Formula	System	Theory	Remark	Specific resistance added to the clean boundary's [fΩ m²]	Specific resistance [fΩ m²]	Mean electron reflection probability (incident from the (10 -6 -4 1) grain) [%]	Mean electron reflection probability (incident from the (8 -6 -2 -9) grain) [%]	Landauer conductance per area [×10¹⁵ S/m²]
interstitial F at the asymmetric 70° grain boundary (10 -6 -4 1)/(8 -6 -2 -9) in hcp Ru	site ranked 11 of 79 from the most stable by a learned potential, 0.99 solute atoms per nm²	r²SCAN + Landauer transport	this method missed its lab check on pure metals' clean boundaries	0.096	0.855	54.7	60.2	0.6716